Computed values

When a wurtzite Al0.86B0.14N(0001) film sandwiched between Ta-terminated TaN(111) electrodes under short-circuit conditions (single-domain film 8 cation planes thick, less abundant cation ordered in zigzag chains, TaN in the rock-salt structure strained to match the film) is calculated with r2SCAN+rVV10 (remark: not checked against measurements), the average out-of-plane polar displacement of cations relative to anions in the bulk is 0.56 Å.